DFT results

DFT (r2SCAN) predicts that LiScGeO4 (Pnma) has a shear modulus of 63 GPa and a Young's modulus of 157 GPa.
DFT (r2SCAN) gives Hf5ZrON4 (Cm) a formation energy of -1.84 eV/atom.
DFT (r2SCAN) gives a neutral N vacancy defect (v_N) in tetragonal lanthanum hafnium nitride La4HfN5 (I4, no. 79) (N-rich) a formation energy of 3.54 eV.
DFT (r2SCAN) gives HfZr2N2 (C2/m) a shear modulus of 99 GPa and a Young's modulus of 256 GPa.
r2SCANh gives NaLi3Nb8O22 (P1) a calculated least direct gap of 4.36 eV, a calculated band gap with spin-orbit coupling of 4.09 eV, a density of 4.61 g/cm³ and an energy above competing phases of 36 meV/atom.
DFT (r2SCAN) gives a neutral O vacancy defect (v_O) in triclinic Hf15SiO32 (P1, no. 1) (O-rich) a formation energy of 6.18 eV.
r2SCAN+rVV10 predicts that C5H4O2N4 (P-1) has a density of 1.62 g/cm³, an energy above competing phases of 430 meV/atom and a cohesive energy of 4.89 eV/atom.
DFT (r2SCAN) gives cubic intermetallic Y15MoAu16 (Fm-3m, no. 225) a net magnetic moment of 0.08 μB/atom.
DFT (r2SCAN) gives the (113) surface of La2TiPd9 (P4/mmm) a surface energy of 1.34 J/m2.
HSE06+D3 predicts that triclinic Pb16O15S (P1, no. 1) (nonmagnetic calculation) has a formation energy of -0.99 eV/atom.
r2SCAN+U predicts that monoclinic gallium vanadium oxide Ga2V3O8 (C2/c, no. 15) has a shear modulus of 71 GPa and a Young's modulus of 186 GPa.
r2SCAN+rVV10 gives monoclinic As3TeSe6 (P21/m, no. 11) a formation energy of -0.03 eV/atom.